Simulation summary

Tl₃TaPo₄ (I4̄3m, cubic) by r2SCAN with spin-orbit coupling -> spin splitting at the valence edge in r2SCAN 5 meV, spin splitting at the conduction edge in r2SCAN 168 meV, Rashba coefficient of the conduction edge in r2SCAN 1.76 eV Å, share of the conduction edge's spins on one axis in r2SCAN 100 %, overall share of the conduction edge's spins on one axis in r2SCAN 33 %
VCu₂RbS₄ (Ama2, orthorhombic) by r2SCAN with spin-orbit coupling -> spin splitting at the valence edge in r2SCAN 1 meV, Rashba coefficient of the valence edge in r2SCAN 0.07 eV Å, share of the valence edge's spins on one axis in r2SCAN 96 %, overall share of the valence edge's spins on one axis in r2SCAN 57 %, spin splitting at the conduction edge in r2SCAN 6 meV
thoreaulite (Ta₂SnO₆) by r2SCAN with spin-orbit coupling -> spin splitting at the valence edge in r2SCAN 0.000 meV, Rashba coefficient of the valence edge in r2SCAN 0.00 eV Å, spin splitting at the conduction edge in r2SCAN 0.000 meV, Rashba coefficient of the conduction edge in r2SCAN 0.00 eV Å, valley splitting of the valence edge in r2SCAN 0.000 meV
PbAgSF (P4bm, tetragonal) by r2SCAN with spin-orbit coupling -> spin splitting at the valence edge in r2SCAN 13 meV, spin splitting at the conduction edge in r2SCAN 75 meV, Rashba coefficient of the conduction edge in r2SCAN 0.66 eV Å, share of the conduction edge's spins on one axis in r2SCAN 50 %, overall share of the conduction edge's spins on one axis in r2SCAN 50 %
bismuth tellurium iodide (Pnma, orthorhombic) by r2SCAN with spin-orbit coupling -> spin splitting at the valence edge in r2SCAN 0.000 meV, Rashba coefficient of the valence edge in r2SCAN 0.00 eV Å, spin splitting at the conduction edge in r2SCAN 0.000 meV, Rashba coefficient of the conduction edge in r2SCAN 0.00 eV Å, valley splitting of the valence edge in r2SCAN 0.000 meV
ThPbF₆ (P6̄, hexagonal) by r2SCAN with spin-orbit coupling -> spin splitting at the valence edge in r2SCAN 0.000 meV, Rashba coefficient of the valence edge in r2SCAN 0.00 eV Å, spin splitting at the conduction edge in r2SCAN 327 meV, valley splitting of the valence edge in r2SCAN 0.000 meV
RuSi₄P₄ (P1, triclinic) by r2SCAN with spin-orbit coupling -> spin splitting at the valence edge in r2SCAN 0.000 meV, Rashba coefficient of the valence edge in r2SCAN 0.06 eV Å, share of the valence edge's spins on one axis in r2SCAN 97 %, overall share of the valence edge's spins on one axis in r2SCAN 97 %, spin splitting at the conduction edge in r2SCAN 12 meV
TlLiO (P3m1, trigonal) by r2SCAN with spin-orbit coupling -> spin splitting at the valence edge in r2SCAN 10 meV, spin splitting at the conduction edge in r2SCAN 48 meV, Rashba coefficient of the conduction edge in r2SCAN 0.75 eV Å, share of the conduction edge's spins on one axis in r2SCAN 99 %, overall share of the conduction edge's spins on one axis in r2SCAN 50 %
Sn₂Tl₂S₅ (C2/c, monoclinic) by r2SCAN with spin-orbit coupling -> spin splitting at the valence edge in r2SCAN 0.000 meV, Rashba coefficient of the valence edge in r2SCAN 0.00 eV Å, spin splitting at the conduction edge in r2SCAN 0.000 meV, Rashba coefficient of the conduction edge in r2SCAN 0.00 eV Å, valley splitting of the valence edge in r2SCAN 0.000 meV
Pb₄Te₃Se (R3m, rhombohedral) by r2SCAN with spin-orbit coupling -> spin splitting at the valence edge in r2SCAN 14 meV, Rashba coefficient of the valence edge in r2SCAN 1.72 eV Å, share of the valence edge's spins on one axis in r2SCAN 50 %, overall share of the valence edge's spins on one axis in r2SCAN 50 %, spin splitting at the conduction edge in r2SCAN 11 meV
tetragonal Pb₂CsBr₅ by r2SCAN with spin-orbit coupling -> spin splitting at the valence edge in r2SCAN 0.000 meV, Rashba coefficient of the valence edge in r2SCAN 0.00 eV Å, spin splitting at the conduction edge in r2SCAN 0.000 meV, Rashba coefficient of the conduction edge in r2SCAN 0.00 eV Å, valley splitting of the valence edge in r2SCAN 0.000 meV
BiTl₃Se₃ (R3m, rhombohedral) by r2SCAN with spin-orbit coupling -> spin splitting at the valence edge in r2SCAN 42 meV, Rashba coefficient of the valence edge in r2SCAN 0.57 eV Å, spin splitting at the conduction edge in r2SCAN 36 meV, Rashba coefficient of the conduction edge in r2SCAN 0.68 eV Å, share of the conduction edge's spins on one axis in r2SCAN 50 %
KTlPb2S3 (Pm) by r2SCAN with spin-orbit coupling -> spin splitting at the valence edge in r2SCAN 41 meV, Rashba coefficient of the valence edge in r2SCAN 0.23 eV Å, share of the valence edge's spins on one axis in r2SCAN 85 %, overall share of the valence edge's spins on one axis in r2SCAN 85 %, spin splitting at the conduction edge in r2SCAN 23 meV
IrLaCsH₅ (P4/nmm, tetragonal) by r2SCAN with spin-orbit coupling -> spin splitting at the valence edge in r2SCAN 0.000 meV, Rashba coefficient of the valence edge in r2SCAN 0.00 eV Å, spin splitting at the conduction edge in r2SCAN 0.000 meV, Rashba coefficient of the conduction edge in r2SCAN 0.00 eV Å, valley splitting of the valence edge in r2SCAN 0.000 meV
La2HfN2Se2 (I4/mmm) by r2SCAN with spin-orbit coupling -> spin splitting at the valence edge in r2SCAN 0.000 meV, Rashba coefficient of the valence edge in r2SCAN 0.00 eV Å, spin splitting at the conduction edge in r2SCAN 0.000 meV, Rashba coefficient of the conduction edge in r2SCAN 0.00 eV Å, valley splitting of the valence edge in r2SCAN 0.000 meV
LiCu2RhCl6 (C2) by r2SCAN with spin-orbit coupling -> spin splitting at the valence edge in r2SCAN 27 meV, Rashba coefficient of the valence edge in r2SCAN 0.12 eV Å, share of the valence edge's spins on one axis in r2SCAN 57 %, overall share of the valence edge's spins on one axis in r2SCAN 55 %, spin splitting at the conduction edge in r2SCAN 8 meV
BiSiTe3 (R-3) by r2SCAN with spin-orbit coupling -> spin splitting at the valence edge in r2SCAN 0.000 meV, Rashba coefficient of the valence edge in r2SCAN 0.00 eV Å, spin splitting at the conduction edge in r2SCAN 0.000 meV, Rashba coefficient of the conduction edge in r2SCAN 0.00 eV Å, valley splitting of the valence edge in r2SCAN 0.000 meV
HgSe (R-3) by r2SCAN with spin-orbit coupling -> spin splitting at the valence edge in r2SCAN 0.000 meV, Rashba coefficient of the valence edge in r2SCAN 0.00 eV Å, spin splitting at the conduction edge in r2SCAN 0.000 meV, Rashba coefficient of the conduction edge in r2SCAN 0.00 eV Å, valley splitting of the valence edge in r2SCAN 0.000 meV
silver bismuth ditelluride (P3m1, trigonal) by r2SCAN with spin-orbit coupling -> spin splitting at the valence edge in r2SCAN 51 meV, spin splitting at the conduction edge in r2SCAN 0.000 meV, Rashba coefficient of the conduction edge in r2SCAN 0.20 eV Å, share of the conduction edge's spins on one axis in r2SCAN 50 %, overall share of the conduction edge's spins on one axis in r2SCAN 50 %
NiCs₂Sb₂ (Cmcm, orthorhombic) by r2SCAN with spin-orbit coupling -> spin splitting at the valence edge in r2SCAN 0.000 meV, Rashba coefficient of the valence edge in r2SCAN 0.00 eV Å, spin splitting at the conduction edge in r2SCAN 0.000 meV, Rashba coefficient of the conduction edge in r2SCAN 0.00 eV Å, valley splitting of the valence edge in r2SCAN 0.000 meV
InSc₂KTe₄ (C2/m, monoclinic) by r2SCAN with spin-orbit coupling -> spin splitting at the valence edge in r2SCAN 0.000 meV, Rashba coefficient of the valence edge in r2SCAN 0.00 eV Å, spin splitting at the conduction edge in r2SCAN 0.000 meV, Rashba coefficient of the conduction edge in r2SCAN 0.00 eV Å, valley splitting of the valence edge in r2SCAN 0.000 meV
cesium nonachlorodibismuthate (P3̄m1, trigonal) by r2SCAN with spin-orbit coupling -> spin splitting at the valence edge in r2SCAN 0.000 meV, Rashba coefficient of the valence edge in r2SCAN 0.00 eV Å, spin splitting at the conduction edge in r2SCAN 0.000 meV, Rashba coefficient of the conduction edge in r2SCAN 0.00 eV Å, valley splitting of the valence edge in r2SCAN 0.000 meV
Na2PtSe2 (Cmc21) by r2SCAN with spin-orbit coupling -> spin splitting at the valence edge in r2SCAN 13 meV, Rashba coefficient of the valence edge in r2SCAN 0.15 eV Å, share of the valence edge's spins on one axis in r2SCAN 86 %, overall share of the valence edge's spins on one axis in r2SCAN 84 %, spin splitting at the conduction edge in r2SCAN 16 meV
Cs2HgSn (C2) by r2SCAN with spin-orbit coupling -> spin splitting at the valence edge in r2SCAN 17 meV, spin splitting at the conduction edge in r2SCAN 81 meV, Rashba coefficient of the conduction edge in r2SCAN 0.99 eV Å, share of the conduction edge's spins on one axis in r2SCAN 100 %, overall share of the conduction edge's spins on one axis in r2SCAN 95 %